Calculated properties

- Σ27 (115)[1-10] symmetric tilt grain boundary in bcc Mo: PBEsol (remark: the same calculation in r2SCAN missed its lab check) grain-boundary energy, γ_GB 2.244 J m⁻²
- W (110), bare, reaction HfCp(NMe2)3 → Hf(C5H5)(NMe2)2* + NMe2* (HfCp(NMe2)3 = (cyclopentadienyl)tris(dimethylamido)hafnium) at a full inhibitor layer of hexanethiol (bound by HexSH → C6H13S* + ½ H2; 6.1 per nm²), at a gas pressure of 10 Pa, in a 1.48 nm² simulation cell: transition-state theory on r2SCAN+rVV10 (remark: not checked against measurements; a structure isn't fully relaxed; a surface atom is drawn up, over an unknown barrier; from a constrained structure, not a true saddle; with estimated vibrations) Arrhenius activation energy of the reaction from the adsorbed state at 250 °C 10.85 eV, log10 of the frequency factor for reaction of the adsorbed molecule in s⁻¹ at 250 °C 8.2, log10 of the rate constant from the adsorbed state in s⁻¹ at 250 °C -96.3, log10 γ (γ = reaction probability per collision) at 250 °C -112.3
- bare (111)-oriented iridium surface, C atom (bonded to H and 2 C, and to Ir of the surface; one of 3 alike) of intact adsorbed pyridine, coverage = 0.98/nm2: r2SCAN ΔSCF on r2SCAN+rVV10 geometries (remark: not checked against measurements) core-level C 1s binding-energy shift (relative to C bonded to H and 2 C in gaseous pyridine, 1.39 and 1.39 Å from its heavy neighbours, after adding the adsorbate-free surface's work function) -0.92 eV, initial-state part of the C 1s shift (relative to C bonded to H and 2 C in gaseous pyridine, 1.39 and 1.39 Å from its heavy neighbours, after adding the adsorbate-free surface's work function) 2.03 eV, final-state (screening) part of the C 1s shift (relative to C bonded to H and 2 C in gaseous pyridine, 1.39 and 1.39 Å from its heavy neighbours, after adding the adsorbate-free surface's work function) -2.95 eV
- C segregated to the coincidence interface between Mo(110) and Si-terminated 3C-SiC(111), solute coverage 1 atom per 0.84 nm², 6:5 coincidence cell, 19.5° rotation, SiC strained 2.3% and 0.2%: RPBE (remark: the same calculation in r2SCAN missed its lab check; an idealized interface, with no sites tried inside the SiC; includes a transfer of charge that parted faces wouldn't have) solute-induced change in the work of separation per solute atom in the Rice-Wang model, solute on the SiC side after fracture (negative = embrittling) 0.58 eV
- gaseous ZnF2, name: zinc difluoride: ωB97X-D3(BJ) zero-point vibrational energy 0.105 eV
- bare C54-TiSi2(001), surface Ti atom (bonded to 8 Si, and to F of the adsorbate; level with the adsorbate-free surface's top heavy atom) beside intact adsorbed CHF3, coverage 0.64 per nm²: RPBE ΔSCF on r2SCAN+rVV10 geometries (remark: its lab check passed, but had no case like this; the thin slab distorts; the surface is metastable, as it has a lower form) ΔBE(Ti 2p3/2) vs. the substrate peak 0.51 eV
- gas-phase reaction PI → P + I: a collision-limit estimate on ωB97M(2)//PBE0-D3(BJ) (remark: not checked against measurements) log10 of an upper bound on the high-pressure rate constant in s⁻¹ at 200 °C -7.8, log10 of an upper bound on the high-pressure rate constant in s⁻¹ at 300 °C -3.9, log10 of an upper bound on the high-pressure rate constant in s⁻¹ at 400 °C -1.2
- (Ca, Ta)-codoped w-AlN with Ca on 25% and Ta on 12.5% of cation sites, fully relaxed, single Al₃₀Ca₁₂Ta₆N₄₈ SQS, single domain: r2SCAN+rVV10 clamped-ion contribution to the piezoelectric constant e33 -0.45 C/m², internal-relaxation part of the piezoelectric stress coefficient e33 2.64 C/m², clamped-ion elastic constant C33 359 GPa
- amorphous oxide with a metal composition of In:Ga:Zn = 1:1:4, O atom (bonded to 2 In and 1 Zn at 1.90 to 2.07 Å), pristine structure from quench run 2: r2SCAN with semicore states (remark: such values missed their lab check; a learned potential made the glass) NQCC C_Q for ¹⁷O 4.50 MHz
- LaMg₂Pd [Cmcm], structure optimized with r2SCAN, axes chosen so that b > c > a: r2SCAN + Boltzmann transport with a constant relaxation time (remark: this method missed its lab check on Hall coefficients for a constant mean free path; the mean Hall coefficient's sign depends on the scattering that is assumed; so anisotropic that a polycrystal's value can lie far from the mean) ordinary Hall effect (OHE) coefficient in a weak a-axis magnetic field at 295 K (negative for electrons) 4.72 ×10⁻¹⁰ m³/C, ordinary R_H at 295 K (H ∥ b, low-field limit, negative if electron-like) -3.91 ×10⁻¹⁰ m³/C, low-field ordinary Hall coeff. (295 K, B ∥ c, n-type negative) -8.66 ×10⁻¹⁰ m³/C, direction-averaged initial slope dρ_H/dB of the ordinary Hall resistivity at 295 K (negative if electron-like) -2.61 ×10⁻¹⁰ m³/C
- InGaZnO₄ in the amorphous phase, O atom (bonded to 1 In, 2 Ga and 2 Zn; 3.16 Å from the defect) at interstitial H (charge -1; as a hydroxyl; nearest metals Ga at 2.6 Å, Zn at 2.6 Å, Zn at 2.8 Å, In at 2.9 Å and In at 3.1 Å): r²SCAN (remark: such values missed their lab check; a learned potential made the glass; metals trap two of the electrons, and in HSE06 such forms are almost never as stable as charge +1) NQCC C_Q for ¹⁷O 2.13 MHz, quadrupole asymmetry parameter η 0.51
- rhombohedral GeTe, Ag_Ge center: DD-RSH-CAM + a hydrogenic model with r2SCAN's band mass (remark: spin-orbit coupling matters here, and is left out; less sure for a partly filled d or f shell; this method missed its lab check) trap level E_t − E_v (0/1-) 0.00 eV, trap depth E_c − E_t (0/1-) 0.55 eV
- CuAl2 [I4/mcm], F trapped at a vacancy of Cu, F next to 2 Al, including the vacancy's formation, F taken from HF with release of H2, removed Cu referred to the pure element: r²SCAN (remark: not checked against measurements; a site further from the vacancy may bind it more) solution energy E_sol excluding zero-point energy 0.89 eV, E_sol (with ZPE) 0.83 eV
- HfNiP [Pnma], r2SCAN cell and atomic positions, with c > a > b: PBEsol + Boltzmann transport with a constant mean free path (remark: the same calculation in r2SCAN missed its lab check; a component's sign depends on the scattering that is assumed) ordinary Hall effect (OHE) coefficient in a weak a-axis magnetic field at 295 K (negative for electrons) 1.61 ×10⁻¹⁰ m³/C, ordinary R_H at 295 K (H ∥ b, low-field limit, negative if electron-like) 0.040 ×10⁻¹⁰ m³/C, low-field ordinary Hall coeff. (295 K, B ∥ c, n-type negative) 2.03 ×10⁻¹⁰ m³/C, direction-averaged initial slope dρ_H/dB of the ordinary Hall resistivity at 295 K (negative if electron-like) 1.23 ×10⁻¹⁰ m³/C
- chlorine substituting for oxygen in amorphous Ga₂O₃, 3-fold O site, pre-defect bonds to Ga of 1.79/1.86/1.98 Å: r²SCAN (remark: a learned potential made the glass; not checked against measurements; one site in one model) reaction energy E_r for occupying the vacant O site from ½Cl₂ (charge state going from 0 to +1, electron chemical potential at the CBM, negative if downhill) -0.28 eV, reaction energy E_r for occupying the vacant O site from ½Cl₂ (charge state going from +2 to +1, electron chemical potential at the CBM, negative if downhill) -2.54 eV
- an isolated pair of neutral Zr and Pb atoms, lowest electronic state found, head-on collision, by centre-of-mass energy: scalar-relativistic MP2 (remark: not checked against measurements; lacks spin-orbit coupling, which matters here) closest-approach distance at 1 eV 2.107 angstrom, closest-approach distance at 3 eV 2.023 angstrom, closest-approach distance at 30 eV 1.564 angstrom, closest-approach distance at 100 eV 1.258 angstrom
- clean RuAl(110) surface, surface Ru atom (bonded to 6 Al and 4 Ru, and to F of the adsorbate; level with the adsorbate-free surface's top heavy atom; one of 2 alike) beside reacted MoF6 (split into F5Mo (on Al and Ru) and F (on Al and Ru)), coverage = 1.00/nm2: r2SCAN on r2SCAN+rVV10 geometries (remark: other products may be lower) initial-state Bader charge of Ru (no core hole) -1.57 e, Ru Bader charge (core-hole state, incl. hole charge) -1.44 e
- single gas-phase pair of neutral Y and Ba atoms, lowest state found, referenced to the free atoms: scalar-relativistic PBE0 (remark: not checked against measurements) two-body interaction energy at 0.35 Å separation 8361.5 eV, two-body interaction energy at 0.4 Å separation 5733.2 eV, two-body interaction energy at 0.45 Å separation 4112.7 eV, two-body interaction energy at 0.5 Å separation 3056.2 eV, two-body interaction energy at 0.6 Å separation 1763.1 eV, two-body interaction energy at 0.7 Å separation 1033.3 eV
- amorphous Si4O5N2, one CO2 molecule, at one cell's bottleneck, in a ring of 6 Si, 3 N and 3 O atoms, centred 1.77 Å from the nearest atom of the undisturbed glass, closest contact C to O 2.40 Å, at the transition state: r2SCAN+rVV10 (remark: a learned potential made the glass; for the intact gas, which may also react with the glass) maximum guest harmonic frequency in the frozen-host approximation 2400 cm⁻¹, 2nd highest harmonic eigenfrequency of the guest with the glass immobilised 1340 cm⁻¹, harmonic vibrational frequency of the guest's 3rd highest mode with the glass atoms frozen 600 cm⁻¹, harmonic wavenumber ν̃ of the 4th highest guest mode in a rigid glass matrix 570 cm⁻¹, harmonic wavenumber ν̃ of the 5th highest guest mode in a rigid glass matrix 300 cm⁻¹, harmonic wavenumber ν̃ of the 6th highest guest mode in a rigid glass matrix 270 cm⁻¹
- gaseous Mg(CF3)Cl, name: chloro(trifluoromethyl)magnesium: CCSD(T)//ωB97X-D3(BJ) (remark: not checked against measurements) ionization energy without geometry relaxation 11.18 eV, adiabatic ionization energy 10.05 eV, vertical first electron affinity 0.44 eV, adiabatic electron affinity (AEA) 1.23 eV, anion vertical detachment energy 1.99 eV
- cubic diamond (C), Mn on C's site: DD-RSH-CAM (remark: this method missed its lab check) upper limit of the stable charge-state range 1 e, lower limit of the stable charge states -1 e
- cluster of 3 Ru atoms on the bare GaN(101̄0) surface, lowest total energy among the structures sampled, no cluster-surface reaction: PBEsol (remark: the same calculation in r2SCAN+rVV10 missed its lab check; the flat form isn't level) island binding energy per atom with respect to well-separated adatoms (> 0 if bound) 1.17 eV, E_detach (one atom to an isolated adatom) 1.11 eV, formation energy per metal atom (reference: bulk metal) 2.94 eV, average binding energy per atom of the supported cluster, free-atom reference (positive = bound) 4.83 eV
- an O vacancy near the interface of amorphous HfO2 on amorphous InGaZn4O7, 2.9 Å into the amorphous InGaZn4O7 from interface 2, total charge 0, reaction: the O vacancy + H2 → 2 H on its cations: RPBE (remark: one path at one site in one model; the reactants have a lower arrangement; not checked against measurements) forward activation energy 0.40 eV, reaction energy, ΔE -0.77 eV
- the reaction CHC(CH)OH* → CHCOH* + CH* on Ni(111): harmonic transition-state theory on rev-vdW-DF2 (remark: this method missed its lab check on barriers; the barrier may be too low, as DFT didn't follow the whole path) log10 k_fwd (s⁻¹) at 200 °C 5.2, log10 k_fwd (s⁻¹) at 300 °C 6.5, log10 k_fwd (s⁻¹) at 400 °C 7.5, base-10 logarithm of the per-site reverse rate constant in s⁻¹ at 300 °C and unit coverages 4.6
- aqueous cleavage of the Ga-N bond of [Ga(OH)3-NH2]⁻ (a cluster model of GaN in an alkali) by water, hydrolysis pathway, in pure water, 3 extra water molecules treated explicitly: PBE0-D3(BJ)/SMD//B3LYP-D4 (remark: this method missed its lab check; includes the metal's uptake of water; the metal may hold too few waters) complexation free energy at 25 °C (reactant complex minus separated reactants) -31.4 kJ mol⁻¹, ΔG(separated reactants → TS) at 25 °C for Ga–N rupture -27.4 kJ mol⁻¹, product-complex free energy at 25 °C, referenced to the free reactants -44.9 kJ mol⁻¹
- hydroxylated monoclinic HfO₂(1̄11) surface (2.3 terminal OH/nm², 2.3 bridging OH/nm²), O atom (in C9H24HfN3O3; bonded to 2 O, and to Hf of the surface) of the adsorbed product of the step O-Hf(NEtMe)3* + O3 → O-Hf(NEtMe)2(NMeCHMe-OOOH)* (earlier: Hf(NEtMe)4 binds at O-H and loses NEtMe as HNEtMe), coverage = 0.76/nm2: r2SCAN ΔSCF on r2SCAN+rVV10 geometries (remark: not checked against measurements; the product may have lower forms) initial-state part of the O 1s shift (relative to O bonded to 2 O in gaseous O3) -3.55 eV
- reaction MoCl* → Mo* + Cl* on Mo/Si-terminated tetragonal MoSi2(110): rev-vdW-DF2 d_TS(Mo-Cl), breaking bond 3.49 angstrom, ν‡ (magnitude of the imaginary frequency, fixed slab) 25 cm⁻¹, net Bader charge of the adsorbate at the transition state -0.64 e, zero-point energy contribution to the forward activation barrier -0.01 eV
- RuCp2 adsorbed on α-cristobalite SiO2(101) with 4.9 single silanols per nm², not dissociated, surface concentration 0.61E14 cm-2: r2SCAN+rVV10 (remark: this method missed its lab check) electronic adsorption energy ΔE_ads, exothermic negative -0.81 eV
- RhAl [Pm3̄m], V_RhV_Al: PBEsol (remark: not checked against measurements) pair binding energy for Al vacancy and Rh vacancy (energy cost of separating the pair) -0.22 eV
- surface-bound atomic carbon on palladium (111), most favorable site, 1.7 C atoms nm⁻²: rev-vdW-DF2 vertical position of C above the clean surface's outermost atoms 0.96 angstrom, distance between C and the closest Pd atom 1.88 angstrom, C Bader charge -0.18 e
- c-Si, nearest-neighbor Ge_Si–Coᵢ pair, charge +1, spin 1, about C2v symmetry, nucleus: Ge with 4 Si at 2.39 to 2.43 Å and 1 Co at 2.77 Å, part of the defect, 2.77 Å from the atom with the most spin: PBEsol on HSE06 geometries ∫(ρ↑ − ρ↓) dV over the atom's Voronoi cell 0.011 electrons
- bare (0001)-oriented slab of hexagonal La₂O₃, Hf atom (in C6H18HfN3; bonded to 3 N, and to 2 O of the surface) of the adsorbed product of the step Hf(NMe2)4 → Hf(NMe2)3* + NMe2*, coverage = 0.83/nm2: r2SCAN ΔSCF on r2SCAN+rVV10 geometries (remark: its lab check passed, but had no case like this; its calibration, in a metal, may not carry over; the product may have lower forms; a little less sure, as it converged slowly; less sure for a transition metal in a compound) Hf 4f7/2 BE (vs. E_vac of the adsorbate-free surface, one-point calibration to experiment) 19.25 eV